* WMoNi2P4 in P-6m2: DFT-r2SCAN minimum Ni–P interatomic distance 2.29 Å, minimum Mo–P interatomic distance 2.46 Å, minimum W–P interatomic distance 2.46 Å
* monoclinic Bi₂Pd₂La in P2₁/m: r²SCAN+rVV10 minimum Pd–Bi interatomic distance 2.65 Å, minimum La–Pd interatomic distance 3.11 Å
* Ba4Fe2WMoO12 in C2: r²SCAN+U minimum Mo–O interatomic distance 1.90 Å, minimum W–O interatomic distance 1.90 Å, minimum Fe–O interatomic distance 2.07 Å, minimum Ba–O interatomic distance 2.83 Å
* SrRh2(SeO3)4 in P2/m: DFT-r2SCAN minimum Se–O interatomic distance 1.69 Å, minimum Rh–O interatomic distance 2.03 Å, minimum Sr–O interatomic distance 2.59 Å